How well do first-principles methods describe NiCl2·6H2O (C2/m)?

Curie-Weiss temperature: experiment: -10 K (single crystal, magnetic susceptibility); -7 K | calculated: r2SCAN+U+rVV10 -6.4 K
Density: experiment: 1.93 g/cm³ (nickelbischofite) | calculated: r2SCAN+U+rVV10 2.07 g/cm³